DFT results

With r2SCAN+rVV10, we obtain for the reaction Al(acac)* + 2 F* → Al vacancy + AlF2(acac)(g) at a top Al atom (originally bonded to 6 F) on sixfold-coordinated site on the α-AlF₃ (01-12) surface (1.92 nm² supercell) (remark: not checked against measurements) an energy to desorb the etch product of 5.81 eV.